Calculated properties

Al2 As2 Ga1 Sb1 in Imm2, No. 44; LDA; bulk modulus: 69 GPa
B3As2Sb in Imm2; HSE; theoretical smallest direct gap: 2.047 eV
Ge1 Si9 Sn2 in P3m1, No. 156; PET-MAD-S 1.6 (machine-learned potential) (remark: without LO-TO splitting); highest zone-center phonon: 484 cm⁻¹
Cl1 I2 Rb3 in P$\bar{3}$m1, No. 164; PBEsol+D3; theoretical smallest direct gap: 3.877 eV
F1 Lu1 O1 in R$\bar{3}$m, No. 166; PBE0-1/3; volume: 12.4 Å³ per atom
Ga4 Hg1 P4 Se1 in R3m, No. 160; GGA-PBEsol; formation energy: -0.34 eV per atom
Cs1 Ge1 I6 Sb1 in P312, No. 149, 2 GPa; HSE (remark: without LO-TO splitting); highest zone-center phonon: 172 cm⁻¹
Ca3 O4 Sr1 in Pm$\bar{3}$m, No. 221; vdW-DF-C09; formation energy: -3.24 eV per atom
Br2 Cl1 Li3 in Imm2, No. 44; GGA-PBEsol; mean electronic relative permittivity: 2.753; long-wavelength refractive index (mean over directions): 1.659
S3 Se3 Ti1 Zr2 in P3m1, No. 156; HSE06+D3(BJ); lowest optical phonon at the zone centre (negative if imaginary): 31.91 cm⁻¹
cinnabar-type HgO, under uniaxial strain of +1.6% in the [0001] direction; r²SCAN+D4; theoretical smallest direct gap: 1.825 eV
Ca1 Ge1 Ir2 Si1 in I4mm, No. 107, +2% biaxial strain parallel to (100), zero out-of-plane strain; r²SCAN (remark: without LO-TO splitting); highest zone-center phonon: 377 cm⁻¹
Rb2AuAgS2 in C2/m; PET-OMAD-S (machine-learned potential); formation energy: -0.68 eV per atom
As2 Co2 Hf1 Zr1 in P$\bar{4}$m2, No. 115, keeping the HfZrIr$_{2}$As$_{2}$ lattice; BEEF-vdW; theoretical band gap: 0.55 eV
W2VS5Te in Cm; LAK (remark: doubtful: it includes the strain energy of another functional's geometry); formation energy: -0.74 eV per atom
Co3 O8 Rh1 in R$\bar{3}$m, No. 166; rVV10 (remark: doubtful); formation energy: -0.95 eV per atom